First-principles data

the junction between (101)-oriented NiGe and (111)-oriented Ge was studied in hybrid DFT (HSE06) (remark: an idealized interface; the same calculation in r2SCAN failed its lab check), where its electron barrier equals 0.46 eV and its hole barrier equals 0.29 eV.

Within r2SCAN+rVV10 with HSE06 band edges, SrMg₂Sb₂ (0001) (P3̄m1) contacted by PaAs (100) (Fm3̄m) (remark: this method failed a lab check: a barrier's change between two metals on one substrate) is found to have an electron barrier of 0.48 eV and a hole barrier of 0.82 eV.

the AuGa₂/Cd₂SeTe (001) interface was studied in r2SCAN with HSE06 band edges (remark: this method failed a lab check: a barrier's change between two contacts on one III–V crystal; this method failed a lab check: a barrier's change between two nitrides or other such compounds on Si or Ge), where its electron barrier equals 0.07 eV and its hole barrier equals 1.02 eV.

CaZn₂P₂ (101̄1) (P3̄m1) contacted by CuSe₂ (001) (Pnnm) was studied in r2SCAN+rVV10 with HSE06 band edges (remark: this method failed a lab check: a barrier's change between two metals on one substrate), where its electron barrier equals 1.49 eV and its hole barrier equals 0.01 eV.

Within r2SCAN+rVV10 with HSE06 band edges, Fm-3m Cu(111) on R3c Ag3AsS3(11-20) (remark: this method failed a lab check: a barrier's change between two metals on one substrate) is found to have an electron barrier of 0.86 eV and a hole barrier of 0.92 eV.

Ge (100) (Fd3̄m) contacted by TiN (100) (Fm3̄m) was studied in r2SCAN+rVV10 with HSE06 band edges (remark: this method failed a lab check: a barrier's change between two metals on one substrate), where its electron barrier equals 0.90 eV and its hole barrier equals -0.23 eV. In the lab, TiN on Ge shows a Schottky barrier for electrons of 0.18 eV (n-type, sputtered, annealed at 350 C, 1 nm Ti-Ge-N interlayer) and a Schottky barrier for holes of 0.5 eV (p-type, sputtered, annealed at 350 C, 1 nm Ti-Ge-N interlayer).

Within r2SCAN+rVV10 with HSE06 band edges, P₂O₅ (100) (Pnma) contacted by TiAl₃ (101) (I4/mmm) (remark: this method failed a lab check: a barrier's change between two metals on one substrate) is found to have an electron barrier of 0.52 eV and a hole barrier of 7.09 eV.

Within r2SCAN+rVV10 with HSE06 band edges, ZrO₂ (001) (P4₂/nmc) contacted by TmAu (110) (Pm3̄m) (remark: this method failed a lab check: a barrier's change between two metals on one substrate; 4f levels left out) is found to have an electron barrier of 0.80 eV and a hole barrier of 4.89 eV.

Within r2SCAN+rVV10 with HSE06 band edges, Al3Sc(111) on TiO2-ended SrTiO3(001) (cubic perovskite structure) is found to have an electron barrier of 0.07 eV.

BaS₃ (100) (P4̄2₁m) contacted by Ta₄AlC₃ (0001) (P6₃/mmc) was studied in r2SCAN+rVV10 with HSE06 band edges (remark: this method failed a lab check: a barrier's change between two metals on one substrate), where its electron barrier equals 2.08 eV and its hole barrier equals 0.37 eV.

Within r2SCAN+rVV10 with HSE06 band edges, P-6m2 TaN(10-10) on F-43m SiGe(110) (remark: this method failed a lab check: a barrier's change between two metals on one substrate) is found to have an electron barrier of 0.06 eV and a hole barrier of 0.95 eV.

Within r2SCAN with HSE06 band edges, the RhTe₂/3C-SiC (110) interface (remark: this method failed its lab check) is found to have an electron barrier of 0.71 eV and a hole barrier of 1.51 eV.

Within hybrid DFT (HSE06), B-for-Si substitution at the C49-TiSi₂(131)//Si(111) interface (1.3×10¹⁴ cm⁻²) (remark: another sort of site lies lower; an idealized interface; the same calculation in r2SCAN failed its lab check) is found to have an electron barrier of 0.94 eV and a hole barrier of 0.21 eV.

Within r2SCAN+rVV10 with HSE06 band edges, P63/mmc Cr2AlC(0001) on I41/amd TiO2(101) (remark: this method failed a lab check: a barrier's change between two metals on one substrate) is found to have an electron barrier of 0.22 eV and a hole barrier of 3.37 eV.

Within r2SCAN with HSE06 band edges, the VH₂/β-Ga₂O₃ (100) interface (remark: this method failed its lab check) is found to have an electron barrier of 0.28 eV and a hole barrier of 3.91 eV.

Within r2SCAN+rVV10 with HSE06 band edges, SrCN₂ (112̄0) (R3̄m) contacted by Cr₂AlC (101̄0) (P6₃/mmc) (remark: this method failed a lab check: a barrier's change between two metals on one substrate) is found to have an electron barrier of 2.65 eV and a hole barrier of 1.76 eV.